First-principles data

Calculations on the reaction O-Mg(C5H5)* + H2O2 → O-Mg(OOH)* + CpH (co-reactant's ligand exchange; following O-H* + MgCp2 → O-Mg(C5H5)* + CpH; the grafted Mg is bonded to one O and one OH of the surface) on (101) surface of α-cristobalite SiO₂ with 4.9 Q³ silanols per nm² (1.63 nm² supercell) with HSE06-D3(BJ)//r2SCAN+rVV10 with a ωB97M-V cluster correction (remark: r2SCAN+rVV10 missed its lab check on barriers; a lower path may exist) yield an energy barrier relative to the adsorbed reactants of 0.60 eV, an E(TS) − E(separated reactants) of -0.25 eV, a transition-state energy relative to the adsorbed products of 0.72 eV and an effective activation barrier E_eff (maximum height of any state above any preceding state, desorption included) of 0.73 eV.